{"compound": "GeIrLaSi", "space_group": "Cmcm", "method": "r²SCAN", "density of states at the Fermi level with spin-orbit coupling [per eV per atom]": 0.48}
{"compound": "CsC3ON3", "space_group": "P21/c", "method": "r²SCAN", "average Bader charge of Cs [e]": 0.91, "average Bader charge of C [e]": 0.86, "average Bader charge of O [e]": -0.59, "average Bader charge of N [e]": -0.96}